Computed values

Task: estimate the r2SCAN meta-GGA result for WTaC2 (#123) (ε_biax = +2.4% in the (001) plane).
Answer: density of states within about 0.2 eV of the Fermi level 0.402 states/eV per atom, mean Fermi velocity 8.435 10⁵ m/s and mean in-plane stress, positive in tension 18.66 GPa

Q: What does r2SCAN meta-GGA give for MnCdO2 (#166) (ε_biax = -1.2% in the (0001) plane)?
A: The magnetic moment is 1.25 μB/atom.

Q: What does PBE+U give for V2CrSr2O9 (#9)?
A: The magnetic moment is 0.14 μB/atom.

Task: estimate the SevenNet-0 (machine-learned potential) result for Ti2NF2I (#47).
Answer: formation energy -2.04 eV/atom

Task: estimate the vdW-DF-cx result for BiTe (bismuth monotelluride) (#166) (ε_biax = +1% in the (0001) plane).
Answer: density of states within about 0.2 eV of the Fermi level 0.613 states/eV per atom, energy relative to the unstrained cell 1.333 meV/atom and mean in-plane stress, positive in tension 0.601 GPa

Task: estimate the rev-vdW-DF2 result for CoI2 (cobalt diiodide) (#164) (external pressure of 0.5 GPa).
Answer: density of states within about 0.2 eV of the Fermi level 0.807 states/eV per atom, mean Fermi velocity 2.539 10⁵ m/s, spin polarisation near the Fermi level 97.31 % and largest spin moment on one atom 0.908 μB

Q: What does DFT-LDA give for Zn5HgSTe5 (#156)?
A: The formation energy is -0.28 eV/atom.

Task: estimate the MEAM (force field) result for rock-salt TiN (Fm-3m) (+3.6% shear strain between [110] and [001]).
Answer: energy relative to the unstrained cell 5.812 meV/atom and shear stress 5.400 GPa

Q: What does DFT (PBE) give for HfAl2BaO6 (#155) (external pressure of 12 GPa)?
A: The electron effective mass is 0.57 m_e.

Q: What does PET-OMAD-S (machine-learned potential) give for ordered Ta0.5Nb0.5TiSi4 (#38)?
A: The lowest optical phonon at the zone centre (negative if imaginary) is 123.5 cm⁻¹.

Task: estimate the r2SCAN meta-GGA result for Al3Cu2Pt (#42).
Answer: lattice constant a 4.647 Å, lattice constant b 8.366 Å, lattice constant c 8.670 Å, density 7.944 g/cm³, mean distance to the nearest neighbour 2.441 Å and shortest distance from Al to its first shell of neighbours 2.443 Å

Q: What does r²SCAN+rVV10 give for VTaO5 (#6) (remark: doubtful)?
A: The electron effective mass is 1.40 m_e.

Q: What does WC give for SiCO4 (#3) (ε_biax = -3.6% in the (010) plane)?
A: The calculated smallest direct gap is 6.661 eV.

Task: estimate the DFT (PBEsol) result for HfWO4 (P4/mmm) (+3% biaxial strain in the (110) plane).
Answer: strain normal to the (110) plane -1.866 %

Q: What does DFT (PBEsol) give for SnZrHf2O8 (#1) ([001] axis strained uniaxially by +1.6%) (remark: doubtful)?
A: The hole mass (harmonic mean over directions) is 2.792 m_e.

Task: estimate the DFT (PBE) result for NiAs-type manganese(II) selenide.
Answer: density 5.799 g/cm³, mean distance to the nearest neighbour 2.676 Å, lattice constant a 3.786 Å, lattice constant c 6.178 Å and mean distance from the Se site to its 6 nearest neighbours 2.676 Å
Experiment gives it a = 3.87, c = 6.3 Å (NiAs type, powder, 4.2 K, neutron diffraction). Experiment gives MnSe (Fm-3m) a density of 5.55 g/cm³ (288 K).